With G0W0 with the Wannier-Mott model (from r²SCAN), we obtain for triclinic sodium cadmium zirconium oxide (Na2Cd2ZrO5) in P-1 a G0W0-BSE energy of the first direct exciton of 3.52 eV.